Within r2SCAN, an interstitial H atom adjacent to substitutional Ge in diamond cubic Si (charge +1, nearly C3v symmetry, atom: the defect's H, with 1 Si and 1 Ge as neighbours) (remark: the structure may be metastable in r2SCAN) is found to have a largest principal self-force constant with all other atoms frozen of 16.4 eV/Å², an on-site force constant along the intermediate principal axis (all other atoms fixed) of 0.30 eV/Å², a self-force constant along the softest principal axis with the rest of the lattice frozen of 0.29 eV/Å² and a decrease in harmonic zero-point energy on replacing hydrogen with deuterium of 48 meV. Within r2SCAN, a N substitutional on O adjacent to a Mg substitutional on Si in low quartz (SiO2) (charge +1, C1 symmetry, atom: the defect's N, with 1 O and 1 Si as neighbours) is found to have a largest principal self-force constant with all other atoms frozen of 63.2 eV/Å², an on-site force constant along the intermediate principal axis (all other atoms fixed) of 6.93 eV/Å² and a self-force constant along the softest principal axis with the rest of the lattice frozen of 2.00 eV/Å². Within r2SCAN, an interstitial H atom adjacent to an Al substitutional on Si in HfSiO4 in I4_1/amd, No. 141 (charge 0, C1 symmetry, atom: the defect's H, with 1 O and 1 Hf as neighbours) is found to have a largest principal self-force constant with all other atoms frozen of 40.0 eV/Å², an on-site force constant along the intermediate principal axis (all other atoms fixed) of 4.77 eV/Å², a self-force constant along the softest principal axis with the rest of the lattice frozen of 1.98 eV/Å² and a decrease in harmonic zero-point energy on replacing hydrogen with deuterium of 91 meV. An interstitial O atom in β-Si3N4 (charge 0, Cs symmetry, atom: the defect's O, with 1 N and 1 Si as neighbours) was studied in r2SCAN, where its largest principal self-force constant with all other atoms frozen equals 24.2 eV/Å², its on-site force constant along the intermediate principal axis (all other atoms fixed) equals 14.3 eV/Å² and its self-force constant along the softest principal axis with the rest of the lattice frozen equals 5.79 eV/Å². Within r2SCAN, an interstitial H atom adjacent to a N substitutional on As in zinc-blende GaAs in F-43m, No. 216 (charge +1, C3v symmetry, atom: the defect's H, with 1 N as neighbours) is found to have a largest principal self-force constant with all other atoms frozen of 38.2 eV/Å², an on-site force constant along the intermediate principal axis (all other atoms fixed) of 2.66 eV/Å², a self-force constant along the softest principal axis with the rest of the lattice frozen of 2.66 eV/Å² and a decrease in harmonic zero-point energy on replacing hydrogen with deuterium of 86 meV. Al on Hf's site in monoclinic HfO2 in P21/c (charge -1, C1 symmetry, atom: the defect's Al, with 6 O as neighbours) was studied in r2SCAN, where its largest principal self-force constant with all other atoms frozen equals 16.1 eV/Å², its on-site force constant along the intermediate principal axis (all other atoms fixed) equals 11.5 eV/Å² and its self-force constant along the softest principal axis with the rest of the lattice frozen equals 9.15 eV/Å². Within r2SCAN, interstitial F next to interstitial F in 4H-SiC in P63mc (4H polytype, charge 0, C1 symmetry, atom: the defect's F nearest to C, with 1 C and 1 Si as neighbours) is found to have a largest principal self-force constant with all other atoms frozen of 33.4 eV/Å², an on-site force constant along the intermediate principal axis (all other atoms fixed) of 17.8 eV/Å² and a self-force constant along the softest principal axis with the rest of the lattice frozen of 2.33 eV/Å². Within r2SCAN, a N substitutional on O adjacent to a N substitutional on O in cuprite (Cu2O) (charge -1, D2d symmetry, atom: one of the defect's two N, with 4 Cu as neighbours) (remark: a nearby empty level may soften the modes too much) is found to have a largest principal self-force constant with all other atoms frozen of 21.4 eV/Å², an on-site force constant along the intermediate principal axis (all other atoms fixed) of 21.2 eV/Å² and a self-force constant along the softest principal axis with the rest of the lattice frozen of 20.9 eV/Å². Within r2SCAN, an interstitial H atom adjacent to a Zn substitutional on Al in sapphire (Al2O3) (charge 0, C1 symmetry, atom: the defect's H, with 1 O as neighbours) is found to have a largest principal self-force constant with all other atoms frozen of 35.5 eV/Å², an on-site force constant along the intermediate principal axis (all other atoms fixed) of 5.95 eV/Å², a self-force constant along the softest principal axis with the rest of the lattice frozen of 3.53 eV/Å² and a decrease in harmonic zero-point energy on replacing hydrogen with deuterium of 94 meV. A Li substitutional on Ga adjacent to a Ge substitutional on Ga in wurtzite GaN in P6_3mc, No. 186 (charge -1, Cs symmetry, atom: the defect's Li, with 4 N as neighbours) was studied in r2SCAN, where its largest principal self-force constant with all other atoms frozen equals 6.17 eV/Å², its on-site force constant along the intermediate principal axis (all other atoms fixed) equals 5.81 eV/Å² and its self-force constant along the softest principal axis with the rest of the lattice frozen equals 5.17 eV/Å². Within r2SCAN, interstitial O adjacent to a Zr substitutional on La in hexagonal La2O3 in P-3m1, No. 164 (charge -1, C3 but nearly C3v symmetry, atom: the defect's O, with 1 Zr, 6 O and 3 La as neighbours) is found to have a largest principal self-force constant with all other atoms frozen of 25.1 eV/Å², an on-site force constant along the intermediate principal axis (all other atoms fixed) of 4.83 eV/Å² and a self-force constant along the softest principal axis with the rest of the lattice frozen of 4.77 eV/Å². Within r2SCAN, a C substitutional on O adjacent to a C substitutional on O in ordered Hf0.5Zr0.5O2 in Pc, No. 7 (polar orthorhombic phase, Hf and Zr in alternate (001) planes, charge -2, at a 4-fold site of O and a 3-fold site of O, C1 symmetry, atom: the other of the defect's two C, with 1 C, 3 Zr, 1 Hf and 1 O as neighbours) is found to have a largest principal self-force constant with all other atoms frozen of 29.3 eV/Å², an on-site force constant along the intermediate principal axis (all other atoms fixed) of 20.4 eV/Å² and a self-force constant along the softest principal axis with the rest of the lattice frozen of 8.65 eV/Å². Within r2SCAN, an interstitial H atom adjacent to a F substitutional on O in zircon-type ZrSiO4 (charge -1, C1 symmetry, atom: the defect's H, with 1 Si as neighbours) (remark: a nearby empty level may soften the modes too much) is found to have a largest principal self-force constant with all other atoms frozen of 18.7 eV/Å², an on-site force constant along the intermediate principal axis (all other atoms fixed) of 6.43 eV/Å² and a self-force constant along the softest principal axis with the rest of the lattice frozen of 2.04 eV/Å². Interstitial C adjacent to interstitial C in C in Fd-3m, No. 227 (charge +1, C2h symmetry, atom: the other of the defect's two C, with 3 C as neighbours) was studied in r2SCAN (remark: the defect has a further local mode, which wasn't calculated), where its largest principal self-force constant with all other atoms frozen equals 115.2 eV/Å², its on-site force constant along the intermediate principal axis (all other atoms fixed) equals 81.1 eV/Å² and its self-force constant along the softest principal axis with the rest of the lattice frozen equals 18.8 eV/Å². Within r2SCAN, an interstitial H atom adjacent to a C substitutional on S in 2H-MoS2 in P6_3/mmc, No. 194 (2H polytype, at the measured lattice, charge -1, C3v symmetry, atom: the defect's H, with 1 C as neighbours) is found to have a largest principal self-force constant with all other atoms frozen of 32.7 eV/Å², an on-site force constant along the intermediate principal axis (all other atoms fixed) of 2.46 eV/Å², a self-force constant along the softest principal axis with the rest of the lattice frozen of 2.46 eV/Å² and a decrease in harmonic zero-point energy on replacing hydrogen with deuterium of 81 meV. Within r2SCAN, Si on Al's site next to Sr on La's site in rhombohedral LaAlO3 in R-3c (charge 0, C1 symmetry, atom: the defect's Si, with 6 O as neighbours) is found to have a largest principal self-force constant with all other atoms frozen of 24.7 eV/Å², an on-site force constant along the intermediate principal axis (all other atoms fixed) of 24.2 eV/Å² and a self-force constant along the softest principal axis with the rest of the lattice frozen of 23.5 eV/Å². N on Te's site next to interstitial H in ZnTe in F-43m (charge 0, C3v symmetry, atom: the defect's N, with 1 H and 3 Zn as neighbours) was studied in r2SCAN, where its largest principal self-force constant with all other atoms frozen equals 43.2 eV/Å², its on-site force constant along the intermediate principal axis (all other atoms fixed) equals 13.3 eV/Å² and its self-force constant along the softest principal axis with the rest of the lattice frozen equals 13.3 eV/Å². Al on Si's site next to Al on Si's site in Si2N2O in Cmc21 (charge -1, C1 symmetry, atom: the defect's Al, with 1 O and 3 N as neighbours) was studied in r2SCAN, where its largest principal self-force constant with all other atoms frozen equals 34.8 eV/Å², its on-site force constant along the intermediate principal axis (all other atoms fixed) equals 27.5 eV/Å² and its self-force constant along the softest principal axis with the rest of the lattice frozen equals 19.9 eV/Å². An interstitial H atom adjacent to a P substitutional on Si in zinc-blende Si0.5Ge0.5 (an ordered alloy, charge 0, C3v symmetry, atom: the defect's H, with 1 P as neighbours) was studied in r2SCAN (remark: may depend on the cell's size and k-points), where its largest principal self-force constant with all other atoms frozen equals 11.4 eV/Å², its on-site force constant along the intermediate principal axis (all other atoms fixed) equals 2.95 eV/Å², its self-force constant along the softest principal axis with the rest of the lattice frozen equals 2.91 eV/Å² and its decrease in harmonic zero-point energy on replacing hydrogen with deuterium equals 64 meV. Within r2SCAN, an interstitial H atom adjacent to a N-site vacancy in wurtzite AlN in P6_3mc, No. 186 (charge 0, Cs symmetry, atom: the defect's H, with 2 Al as neighbours) is found to have a largest principal self-force constant with all other atoms frozen of 17.8 eV/Å², an on-site force constant along the intermediate principal axis (all other atoms fixed) of 4.40 eV/Å², a self-force constant along the softest principal axis with the rest of the lattice frozen of 3.74 eV/Å² and a decrease in harmonic zero-point energy on replacing hydrogen with deuterium of 77 meV. Within r2SCAN, a N substitutional on O adjacent to a F substitutional on O in ZnGaInO4 in P2/m, No. 10 (Ga and Zn ordered in rows, charge 0, C1 symmetry, atom: the defect's N, with 2 Ga and 2 Zn as neighbours) is found to have a largest principal self-force constant with all other atoms frozen of 25.8 eV/Å², an on-site force constant along the intermediate principal axis (all other atoms fixed) of 19.3 eV/Å² and a self-force constant along the softest principal axis with the rest of the lattice frozen of 13.1 eV/Å². Within r2SCAN, a Ti substitutional on Ga adjacent to a C substitutional on O in β-Ga2O3 (charge -1, at a 4-fold site of O and a 6-fold site of Ga, C1 symmetry, atom: the defect's C, with 3 Ga and 1 Ti as neighbours) is found to have a largest principal self-force constant with all other atoms frozen of 34.6 eV/Å², an on-site force constant along the intermediate principal axis (all other atoms fixed) of 19.9 eV/Å² and a self-force constant along the softest principal axis with the rest of the lattice frozen of 15.8 eV/Å². Within r2SCAN, O on F's site next to interstitial H in CaF2 in Fm-3m (charge 0, C3v symmetry, atom: the defect's O, with 1 H, 4 Ca and 6 F as neighbours) is found to have a largest principal self-force constant with all other atoms frozen of 54.5 eV/Å², an on-site force constant along the intermediate principal axis (all other atoms fixed) of 6.27 eV/Å² and a self-force constant along the softest principal axis with the rest of the lattice frozen of 6.21 eV/Å². Within r2SCAN, a Si substitutional on In in bixbyite In2O3 (charge +1, S6 symmetry, atom: the defect's Si, with 6 O as neighbours) (remark: further local modes may be missing) is found to have a largest principal self-force constant with all other atoms frozen of 18.9 eV/Å², an on-site force constant along the intermediate principal axis (all other atoms fixed) of 18.7 eV/Å² and a self-force constant along the softest principal axis with the rest of the lattice frozen of 15.9 eV/Å².